Calculated properties

clean (0001) facet of Ru, reaction 2 PC8H18O3* → P2C16H34O5* + H2O* at a full inhibitor layer of octylphosphonic acid (bound by OctPO3H2 → PC8H18O3* + ½ H2; 5.7 per nm²), 1.57 nm² cell by r2SCAN+rVV10 (remark: the reference surface relaxed to a lower form) → Bader charge of the reacting Ru atom at the transition state 0.15 e, Bader charge of the reacting P atom at the transition state 3.19 e, Bader charge of the reacting O atom at the transition state -1.22 e
model ruthenium native oxide, disordered RuO2 on Ru(0001), OH density 3.8 per nm², reaction MoCl5 → MoCl4* + Cl* at a full inhibitor layer of acetylacetone (enol) (bound by Hacac + OH* → C5H7O2* + H2O; 2.5 per nm²), less one molecule per cell,, 1.57 nm² cell by r2SCAN+rVV10 (remark: one patch of a glass that a learned potential made) → Bader charge of the reacting Ru atom at the transition state 1.34 e, Bader charge of the reacting Mo atom at the transition state 2.21 e, Bader charge of the reacting Cl atom at the transition state -0.47 e